Computed values

DFT-PBEsol gives SrPbMgH6 [P3m1] (+2.4% shear strain between [0001] and [1-100]) a median optical transition energy of 4.011 eV, a strain-induced change in total energy of 0.678 meV/atom and a shear stress of 0.781 GPa.